Simulation summary

Task: estimate the r2SCAN+rVV10 result for the reaction Si-O + H2S → Si-SH + H-O of one molecule with one Si-O bond in non-crystalline SiO2 (encounter complex before reaction at one typical 1.61 Å bond, first shell of attacked Si: 4 O, of departing O: 2 Si, angle at O 158°) (remark: a learned potential made the glass).
Answer: Bader charge on the attacked Si atom 3.27 e, leaving O Bader charge -1.64 e, Bader charge on the S atom of the molecule 0.07 e and partial charge (Bader) on the transferred H -0.01 e

Task: estimate the r2SCAN+rVV10 result for polar orthorhombic (Pca21) HfO2 with Zr on 75% of the cation sites (zero stress, one Zr24Hf8O64 SQS supercell, coherent switching path through the t-phase) (remark: this method missed its lab check; real films switch at far lower fields).
Answer: homogeneous-switching coercive field from the path's steepest slope, forward 12.8 MV/cm and intrinsic switching field from the maximum slope of the energy path, backward 12.8 MV/cm

Task: estimate the HSE06 ΔSCF on r2SCAN geometries result for a complex of a Cu interstitial defect and a substitutional Ge dopant in diamond cubic Si [Fd-3m, cubic] (charge +1, atom: Ge with 4 Si at 2.39 to 2.44 Å and 1 Cu at 2.78 Å, part of the defect) (remark: such values missed their lab check; one k-point can split like atoms by about 0.3 eV).
Answer: Ge 2p core-level binding energy shift relative to substitutional Ge on the Si site in charge state 0 0.43 eV

Q: What does ωB97M-V//ωB97X-D3(BJ) give for the gas-phase dissociation PdCp(NH2)⁺ → Pd(NH2) + Cp⁺ (remark: not checked against measurements)?
A: The ΔE of dissociation at 0 K is 3.28 eV.

Task: estimate the RPBE at r2SCAN's lattice result for a complex of a H interstitial defect and a vacancy on the In sublattice in zinc blende InP [F-43m, cubic] (q = -2, C3v).
Answer: d(H–P) at the defect (64-atom host supercell, 1 k-point) 1.425 Å

Task: estimate the r²SCAN result for the O atom (of those within 4 Å) whose 1s level changes most at an O vacancy (charge +2) in indium zinc oxide (amorphous, 1 In per 3 Zn) (remark: such values missed their lab check; a learned potential made the glass; some sites include a lasting rearrangement of the glass).
Answer: mean magnitude of the ¹⁷O quadrupolar coupling constant C_Q over 16 sites 2.93 MHz, ¹⁷O C_Q magnitude (min of 16 sites) 2.01 MHz, maximum absolute nuclear quadrupole coupling constant C_Q of oxygen-17 among 16 sites 4.96 MHz, site-to-site variation in the absolute ¹⁷O quadrupole coupling constant C_Q (1σ, 16 sites) 0.80 MHz, ¹⁷O C_Q magnitude (mean of the 4 sites with 2 In and 2 Zn neighbors) 2.60 MHz and ¹⁷O C_Q magnitude (mean of the 6 sites with 1 In and 3 Zn neighbors) 2.54 MHz

Q: What does r2SCAN+rVV10//rev-vdW-DF2 give for H scission step SiH3OC(CH3)(CHC(CH3)(O))* → SiH2OC(CH3)(CHC(CH3)(O))* + H* on the (10-15) facet of Ru (remark: the same calculation in rev-vdW-DF2 missed its lab check; it probably has a faster way to split; no saddle, as the path falls straight to the products; a reactant or product has no intact minimum)?
A: The E_max(proposed path) − E(gas-phase reactant) is -1.78 eV.

Task: estimate the PBEsol ΔSCF on r2SCAN+rVV10 geometries result for an F atom (bonded to Si of the surface) of reacted XeF2 (split into Xe (with no bond to the surface), F (on Si) and F (on Ge)) on dimerized (100) surface of Si0.5Ge0.5 with (2×1) periodicity and one hydrogen atom adsorbed on each dimer atom (coverage = 0.82/nm2) (remark: not checked against measurements; one random arrangement of the alloy; other products may be lower).
Answer: F 1s CLS vs. Xe-bonded F in gas-phase XeF2 -1.06 eV

Q: What does r2SCAN-D4//ωB97X-D3(BJ) give for the gas-phase dissociative ionization e⁻ + n-C3F7 → C3F6⁺ + F + 2 e⁻ (parent molecule: heptafluoropropyl radical) (remark: not checked against measurements)?
A: The thermochemical threshold at 0 K is 12.80 eV.

Task: estimate the LAK on r2SCAN geometries result for a Zn atom (bonded to 4 O at 1.94 to 2.03 Å) in amorphous In-Ga-Zn oxide (In:Ga:Zn = 1:1:2) (defect-free, quenched sample 2) (remark: such values missed their lab check; a learned potential made the glass).
Answer: ⁶⁷Zn quadrupolar coupling constant C_Q 23.2 MHz

Task: estimate the ωB97M-V//ωB97X-D3(BJ) result for the gas-phase dissociative ionization e⁻ + AlBr3(SMe2) → AlBr2(SMe2)⁺ + Br + 2 e⁻ (remark: not checked against measurements).
Answer: thermochemical threshold at 0 K 10.37 eV

Q: What does ωB97M-V//ωB97X-D3(BJ) give for the SnCl3 + GeH3⁺ product channel in the gas-phase dissociation of Sn(GeH3)Cl3⁺ (remark: not checked against measurements)?
A: The ΔE of dissociation at 0 K is 0.71 eV.

Task: estimate the HSE06 result for a B interstitial defect in zinc blende GaAs [F-43m, cubic] (charge state +1) (remark: from a small supercell, whose images affect the defect strongly).
Answer: smallest eigenvalue of the on-site force-constant matrix of B 10.7 eV/Å², intermediate principal value of the onsite force-constant tensor Φii of the boron atom 10.7 eV/Å² and on-site spring constant k_max of boron in the direction of greatest stiffness 18.6 eV/Å²

Task: estimate the ωB97M(2)//PBE0-D3(BJ) result for the gas-phase reaction MoHF5 → MoF4 + HF (remark: not checked against measurements).
Answer: ΔH(298 K) of reaction -47.2 kJ mol⁻¹

Task: estimate the rev-vdW-DF2 result for CH* + O* → OH* + C* on the W(110) surface (remark: this method missed its lab check).
Answer: activation energy relative to the separately adsorbed reactants 2.27 eV

Q: What does ωB97M-V/C-PCM//B3LYP-D4 give for the aqueous cleavage of the Ti-N bond of Ti(NH2)3-NHTi(NH2)3 (a cluster model of a nitrogen-rich nitride of Ti) by OH⁻ (3 further explicit waters, etchant at 1 mol/L, hydrolysis) (remark: this method missed its lab check; the metal has fewer neighbors than in many solids, so may react far more easily than its film; the metal may hold too few waters; ωB97M-V's barriers on metals are below measured ones; forms with a further bridge, which can be much lower, were left out)?
A: The effective activation Gibbs energy at 25 °C (maximum rise above the lowest preceding minimum, reactants included) is 33.1 kJ mol⁻¹ and the log10 of the per-bond transition state theory rate in s⁻¹ at 25 °C in 1 M etchant is 7.0.